Simulation summary

PBEsol predicts that the point defect Sn_Al (next to 12 Ag) in Al3Ag7 in #2 (site fraction 1/9) (remark: doubtful) has an electronic density of states near the Fermi level (within about 0.4 eV) of 0.262 states/eV per atom.
r²SCAN predicts that the point defect Pb_Ga (site 3 of 7) in Ga7PAs5Sb in #1 (site fraction 1/14) has a cell length a of 4.089 angstrom, a unit-cell edge length b of 7.062 angstrom, a c-axis lattice parameter of 12.20 angstrom, an average distance from the dopant site to its 4 nearest neighbors of 2.730 angstrom and a per-atom volume change ΔV/V0 of 3.515 %.